Calculated properties

Task: estimate the r2SCAN-D4//ωB97X-D3(BJ) result for the gas-phase ion-pair formation e⁻ + tfac → CH3C(O)CHCCF3⁺ (as loosely held pieces) + O⁻ + e⁻ (parent molecule: the neutral radical of the trifluoroacetylacetonato ligand) (remark: not checked against measurements).
Answer: thermodynamic threshold (T = 0 K) 11.89 eV

Q: What does B2GP-PLYP-D3(BJ)//ωB97X-D3(BJ) give for the gas-phase dissociative electron attachment e⁻ + BiMe2 → BiMe⁻ + CH3 (remark: not checked against measurements)?
A: The thermodynamic threshold (T = 0 K) is 0.73 eV.

Q: What does ωB97M-V//ωB97X-D3(BJ) give for the dissociative attachment process e + TiF(OH)2 → F⁻ + Ti(OH)2 in the gas phase (remark: not checked against measurements)?
A: The thermodynamic threshold (T = 0 K) is 3.00 eV.

Task: estimate the B2GP-PLYP-D3(BJ)//ωB97X-D3(BJ) result for the gas-phase dissociative ionization e⁻ + ZrMeF3 → ZrMeF2 + F⁺ + 2 e⁻ (remark: not checked against measurements).
Answer: thermodynamic threshold (T = 0 K) 24.22 eV

Task: estimate the r2SCAN-D4//ωB97X-D3(BJ) result for the gas-phase EI fragmentation NbH2 + e⁻ → [NbH]⁺ + H + 2e⁻ (remark: not checked against measurements).
Answer: thermodynamic threshold (T = 0 K) 9.88 eV

Task: estimate the B2GP-PLYP-D3(BJ)//ωB97X-D3(BJ) result for the gas-phase ion-pair formation e⁻ + La(tBu)Cl2 → La(tBu)Cl⁺ (rearranged) + Cl⁻ + e⁻ (remark: not checked against measurements).
Answer: thermodynamic threshold (T = 0 K) 6.95 eV

Q: What does PBE0-D3(BJ)//ωB97X-D3(BJ) give for the gas-phase dissociative electron attachment e⁻ + InMe3(CO) → InMe2(CO) + CH3⁻ (remark: not checked against measurements)?
A: The thermodynamic threshold (T = 0 K) is 2.71 eV.

Task: estimate the CCSD(T)//ωB97X-D3(BJ) result for the gas-phase EI fragmentation CH2FCN + e⁻ → [CHFCN]⁺ + H + 2e⁻ (parent molecule: fluoroacetonitrile).
Answer: thermodynamic threshold (T = 0 K) 13.77 eV

Q: What does r2SCAN-D4//ωB97X-D3(BJ) give for the gas-phase ion-pair formation e⁻ + SnMe3(NC4H8) → SnMe3⁻ + NC4H8⁺ (rearranged) + e⁻ (ligand: pyrrolidino) (remark: not checked against measurements)?
A: The thermodynamic threshold (T = 0 K) is 6.27 eV.

Q: What does r2SCAN-D4//ωB97X-D3(BJ) give for the gas-phase dissociative ionization e⁻ + Se(NEtMe)(OH) → Se(NEtMe)⁺ + OH + 2 e⁻ (remark: not checked against measurements)?
A: The thermodynamic threshold (T = 0 K) is 10.07 eV.

Q: What does CCSD(T)//ωB97X-D3(BJ) give for the gas-phase dissociative ionization e⁻ + Nb(NEt2) → Nb + NEt2⁺ (rearranged) + 2 e⁻ (remark: not checked against measurements)?
A: The thermodynamic threshold (T = 0 K) is 8.66 eV.

Q: What does ωB97M-V//ωB97X-D3(BJ) give for dissociative electron capture by RuF2(NH2) in the gas phase giving RuF2 + NH2⁻ (remark: not checked against measurements; a ground state's spin is unsure)?
A: The thermodynamic threshold (T = 0 K) is 1.47 eV.